At the transition-state theory on rev-vdW-DF2//r²SCAN+rVV10 level, the reaction AsH3(g) + Cl* → AsH2* + HCl(g) (exchange with a surface group; the two bonds swap partners) at a surface Si atom on Cl:Si(001)-2×1 (computational cell spanning 2.36 nm^2) (remark: not checked against measurements) shows a log10 of the reaction rate per free site (s⁻¹) from the gas phase at 1 Torr and 400 °C of -4.7, a log10 of the reaction rate per free site (s⁻¹) from the gas phase at 1 Torr and 600 °C of -3.0, a log10 of the reaction rate per free site (s⁻¹) from the gas phase at 1 Torr and 800 °C of -1.8 and a log10 of the reaction rate per free site (s⁻¹) from the gas phase at 1 Torr and 1000 °C of -1.0.

According to transition-state theory on rev-vdW-DF2//r²SCAN+rVV10, the reaction O-HfBr3* + H2S → O-HfBr2(SH)* + HBr (co-reactant's ligand exchange; following O-H* + HfBr4 → O-HfBr3* + HBr; the grafted Hf is bonded to one O and one OH of the surface) on hydroxylated (101) surface of α-cristobalite SiO₂, 4.9 OH nm⁻², all single silanols (1.63 nm² simulation cell) (remark: r2SCAN+rVV10 missed its lab check on barriers; the products lie above the transition state) has a log10 of the reaction rate per free site in s⁻¹ from the gas at 1 Torr and 100 °C of -4.3, a log10 of the reaction rate per free site in s⁻¹ from the gas at 1 Torr and 200 °C of -3.1, a log10 of the reaction rate per free site in s⁻¹ from the gas at 1 Torr and 300 °C of -2.3, a log10 of the reaction rate per free site in s⁻¹ from the gas at 1 Torr and 400 °C of -1.7, a log10 of the rate constant in s⁻¹ from the adsorbed state at 100 °C of 1.1 and a log10 of the rate constant in s⁻¹ from the adsorbed state at 200 °C of 3.3.

According to transition-state theory on rev-vdW-DF2//r²SCAN+rVV10, the reaction SiH3CH3(g) → SiH2CH3* + H* (dissociative adsorption; SiH2CH3 goes to the C atom and H to the Si atom) at an atom of a step's edge and the lower terrace's nearest (bare Si and bare C) on H-covered 4H-SiC(000-1) with bilayer steps, apart from the reacting sites (2.62 nm² simulation cell) (remark: r2SCAN+rVV10 missed its lab check on barriers; a barrierless path may exist; a lower path may exist; the saddle may be that of another motion) has a log10 of the reaction rate per free site in s⁻¹ from the gas at 1 Torr and 1100 °C of 3.9, a log10 of the reaction rate per free site in s⁻¹ from the gas at 1 Torr and 1350 °C of 3.7 and a log10 of the reaction rate per free site in s⁻¹ from the gas at 1 Torr and 1600 °C of 3.5.

At the transition-state theory on r²SCAN+rVV10 level, the reaction GeH4(g) + Cl* → GeH3* + HCl(g) (exchange with a surface group; the two bonds swap partners) at a surface Ge atom next to Ge on chlorine-terminated Si(001)-2×1 surface (2.36 nm² simulation cell) (remark: not checked against measurements) shows a log10 of the reaction rate per free site in s⁻¹ from the gas at 1 Torr and 400 °C of -7.5, a log10 of the reaction rate per free site in s⁻¹ from the gas at 1 Torr and 600 °C of -5.0, a log10 of the reaction rate per free site in s⁻¹ from the gas at 1 Torr and 800 °C of -3.4 and a log10 of the reaction rate per free site in s⁻¹ from the gas at 1 Torr and 1000 °C of -2.3.

According to transition-state theory on RPBE//r²SCAN+rVV10, the reaction Ge-H* + MoO2Cl2 → Ge-Cl* + MoHO2Cl (ligand's swap with surface hydrogen) on Ge(100)-2×1 with both atoms of every dimer capped by a single H (1.28 nm² simulation cell) (remark: not checked against measurements; the products lie above the transition state) has a log10 of the reaction rate per free site in s⁻¹ from the gas at 1 Torr and 100 °C of -17.8, a log10 of the reaction rate per free site in s⁻¹ from the gas at 1 Torr and 200 °C of -13.9, a log10 of the reaction rate per free site in s⁻¹ from the gas at 1 Torr and 300 °C of -11.3 and a log10 of the reaction rate per free site in s⁻¹ from the gas at 1 Torr and 400 °C of -9.5.

According to transition-state theory on ωB97M-V//r²SCAN+rVV10, the reaction N-AlMe(OiPr)* + NH3 → N-Al(NH2)(OiPr)* + CH4 (co-reactant's ligand exchange; following N-H* + AlMe2(OiPr) → N-AlMe(OiPr)* + CH4; the grafted Al is bonded to one N and two NH2 of the surface) on β-Si₃N₄(0001), surface coverage 6.0 NH₂ nm⁻² and 6.0 NH nm⁻² (1.50 nm² simulation cell) (remark: r2SCAN+rVV10 missed its lab check on barriers; a lower path may exist) has a log10 of the reaction rate per free site in s⁻¹ from the gas at 1 Torr and 100 °C of -10.1, a log10 of the reaction rate per free site in s⁻¹ from the gas at 1 Torr and 200 °C of -7.2, a log10 of the reaction rate per free site in s⁻¹ from the gas at 1 Torr and 300 °C of -5.4, a log10 of the reaction rate per free site in s⁻¹ from the gas at 1 Torr and 400 °C of -4.0, a log10 of the rate constant in s⁻¹ from the adsorbed state at 100 °C of -4.4 and a log10 of the rate constant in s⁻¹ from the adsorbed state at 200 °C of -0.8.